Calculated properties

At the GGA-PBE level, ordered Sn0.5Si0.25Ge0.25O2 (Pm, No. 6) shows an atomic volume of 10.7 Å³ per atom. At the PET-MAD-S 1.6 (machine-learned potential) level, the (100) surface of PtPdGeSi (Pmn21) (7.2 Å film) shows a surface energy γ of 1.36 J m-2.